First-principles data

Zr<sub>4</sub>Co<sub>4</sub>Si<sub>7</sub> (I4/mmm, No. 139) by PBEsol+DMFT at 600 K with a fixed double counting, paramagnetic -> computed paramagnetic-phase band gap from dynamical mean-field theory 0.0 eV, ratio of the DMFT effective mass to the band mass 1.14, DMFT Sommerfeld coefficient C<sub>el</sub>/T per formula unit 16.2 mJ/(mol K²), DMFT instantaneous local magnetic moment 1.356 Bohr magnetons, long-time μ<sub>loc</sub> (DMFT) 0.08 Bohr magnetons